Calculated properties

* KFePdO<sub>4</sub> [P2/m, monoclinic]: DFT-r2SCAN maximum atomic magnetic moment μ<sub>max</sub> 3.95 Bohr magnetons, saturation magnetization 0.59 T, magnetic energy difference ΔE = E<sub>other</sub> − E<sub>FM</sub> (lowest-energy other order) 361 meV per magnetic atom
* guyanaite (chromium oxide hydroxide) [Pmn2<sub>1</sub>, orthorhombic]: r2SCAN+rVV10 maximum atomic magnetic moment μ<sub>max</sub> 2.37 Bohr magnetons, saturation magnetization 0.00 T, magnetic energy difference ΔE = E<sub>other</sub> − E<sub>FM</sub> (lowest-energy other order) -16 meV per magnetic atom
* PaSc<sub>3</sub>Cd<sub>4</sub> [Im-3m, cubic]: DFT-r2SCAN (remark: the magnetic order is undecided) maximum atomic magnetic moment μ<sub>max</sub> 1.30 Bohr magnetons, saturation magnetization 0.20 T, absolute value of the spin polarization at E<sub>F</sub> 38 %
* TiMn2B4 [Immm]: DFT-r2SCAN maximum atomic magnetic moment μ<sub>max</sub> 2.35 Bohr magnetons, saturation magnetization 0.90 T, absolute value of the spin polarization at E<sub>F</sub> 2 %, magnetic energy difference ΔE = E<sub>other</sub> − E<sub>FM</sub> (lowest-energy other order) 24 meV per magnetic atom
* TiCuGa [P6<sub>3</sub>/mmc, hexagonal]: r2SCAN+rVV10 maximum atomic magnetic moment μ<sub>max</sub> 0.52 Bohr magnetons, saturation magnetization 0.00 T, absolute value of the spin polarization at E<sub>F</sub> 0.0 %, magnetic energy difference ΔE = E<sub>other</sub> − E<sub>FM</sub> (lowest-energy other order) -6 meV per magnetic atom
* CaN<sub>2</sub> (calcium pernitride) [Pa-3, cubic]: DFT-r2SCAN maximum atomic magnetic moment μ<sub>max</sub> 0.35 Bohr magnetons, saturation magnetization 0.00 T, magnetic energy difference ΔE = E<sub>other</sub> − E<sub>FM</sub> (lowest-energy other order) -29 meV per magnetic atom
* NbPdZn<sub>2</sub> [Fm-3m, cubic]: DFT-r2SCAN maximum atomic magnetic moment μ<sub>max</sub> 0.59 Bohr magnetons, saturation magnetization 0.00 T, absolute value of the spin polarization at E<sub>F</sub> 0.0 %, magnetic energy difference ΔE = E<sub>other</sub> − E<sub>FM</sub> (lowest-energy other order) -6 meV per magnetic atom
* Tl<sub>2</sub>NiMnO<sub>6</sub> [R3, rhombohedral]: DFT-HSE06 maximum atomic magnetic moment μ<sub>max</sub> 2.72 Bohr magnetons, saturation magnetization 0.52 T